First-principles data

## amorphous Hf64Lu30Ti6 oxide
r2SCAN+rVV10 results
remark: a learned potential made the glass
specific heat capacity in the harmonic approximation at 500 K: 0.321 J g⁻¹ K⁻¹
specific heat capacity in the harmonic approximation at 600 K: 0.331 J g⁻¹ K⁻¹

## a-Al₂₅.₉B₈.₅Zr₆.₁O₅₁.₂N₈.₃
r2SCAN+rVV10 results
remark: a learned potential made the glass
electronic dielectric constant: 3.26
ε(0): 9.90

## amorphous Ge38Sb13Te30S19
r2SCAN with HSE06's shift results
remark: a learned potential made the glass; this method failed a lab check: Tauc gap, between like materials
calculated Eg (Tauc): 0.583 eV

## a-Si₃₇.₃Mg₅.₁O₁₃.₂N₄₄.₃
r2SCAN with HSE06's shift results
remark: a learned potential made the glass
calculated Eg (Tauc): 4.660 eV
n(633 nm): 1.924